DFT results

According to r2SCAN, Sc₂GeTe₄ (I4̄m2) (remark: doubtful) has a mh* (harmonic average over directions) of 0.423 mₑ. According to TASK, NaGeF₂Br (P2₁/m) (remark: doubtful) has a mh* (harmonic average over directions) of 1.879 mₑ. According to PBEsol, Cs₂MgBrCl₃ (Immm) has a mh* (harmonic average over directions) of 1.324 mₑ, an isotropic shear modulus μ (Hill approximation) of 8.73 GPa, a VRH-averaged elastic modulus E of 22.81 GPa, a maximum phonon frequency at Γ (simulation cell) of 269.2 1/cm, an energy of mixing ΔE_mix (reference states: Cs₂MgCl₄ and Cs₂MgBr₄, both in space group I4/mmm) of 16.93 meV atom⁻¹ and a VRH Poisson's ratio of 0.307. According to SOGGA11, Zn₂SnS₄ (P4̄2m) has a mh* (harmonic average over directions) of 0.793 mₑ and a median energy of optical transitions of 6.036 eV.